Computed values

Task: estimate the DFT (PBEsol) result for the (010) facet of Pd8AuSn2 (Immm, #71) (10.8 Å film).
Answer: WF 4.94 eV